Simulation summary

Ru(10-11) with adsorbed CHCCCHCC; rev-vdW-DF2 (remark: this method missed its lab check); ΔEf [CH4(g)/H2(g) reference]: 5.80 eV
the reaction Rh(acac)(CO)2* + H* → Rh(CO)2* + Hacac* on Al/Rh-terminated RhAl(110), Hacac: acetylacetone (enol), acac: acetylacetonate; optB88-vdW//rev-vdW-DF2 (remark: the same calculation in rev-vdW-DF2 missed its lab check; the saddle is only one stage's, and another may be higher; DFT didn't follow the whole path); barrier height from the separately adsorbed reactants: 1.18 eV
amorphous In-Ga oxide (In:Ga = 3:1), O atom (neighbours Ga at 1.91 Å (which has 5 O), In at 2.23 Å (6 O), In at 2.25 Å (6 O), In at 2.36 Å (5 O)), defect-free, quenched sample 1, rearranged to a lower form, 1 eV broadening, energy scale calibrated to ZnO's measured peak; r2SCAN with half a core hole (remark: not checked against measurements; a learned potential made the glass); O K-edge XANES peak height (absolute cross section, peak 1 of 2): 1.45 Mb; cross section at the 2nd of 2 maxima in the O K-edge NEXAFS: 1.08 Mb
the 180° domain wall on (21-30) in wurtzite Al0.833B0.167N, an IDB* with a kink every 2½ cells, whose step moves those kinks, one random arrangement of 216 sites; r2SCAN+rVV10; avg. Al bond length, mid-domain: 1.878 Å; avg. B bond length, mid-domain: 1.658 Å; average aluminum bond length at the domain wall: 1.871 Å; average boron bond length at the domain wall: 1.659 Å
oxygen vacancy in amorphous In–Zn–O (In:Zn = 1:2), S7 (156-atom structural model); r2SCAN meta-GGA (remark: a learned potential made the glass; not checked against measurements); Em (long-range, from the deepest site), q = +2: 1.11 eV
monoclinic (P21/c) HfO2 with Gd on 6.25% of the cation sites and compensating vacancies on 1.56% of the O sites, clamped to the polar phase's (111) plane at 0% biaxial strain, in its own lowest orientation, one quasi-random Hf30Gd2O63 cell; GGA-PBEsol (remark: not checked against measurements; the monoclinic phase is strongly distorted); short lattice constant of the pseudocubic cell: 5.080 Å; middle pseudocubic lattice parameter: 5.179 Å; length of the longest pseudocubic cell edge: 5.382 Å
zinc-blende AlP, Ni interstitial (Ni(i)); DD-RSH-CAM; distance between Ni and its nearest neighbor P in the +2 charge state: 2.39 Å; distance between Ni and its nearest neighbor P in the +1 charge state: 2.37 Å
Ni(PF3)4 → Ni(PF3)3 + PF3 (gas phase); B2GP-PLYP-D3(BJ)//ωB97X-D3(BJ) (remark: not checked against measurements); BDE at 0 K: 2.01 eV